{"compound": "wurtzite GaN", "system": "interstitial nitrogen next to aluminum on the gallium site, q = 0, point group C1", "method": "DFT (r2SCAN)", "bond length r(N–N) in the defect center [Å]": 1.367, "average Al–N bond length over 4 bonds to the defect Al [Å]": 1.884, "total spin magnetic moment [Bohr magnetons]": 1}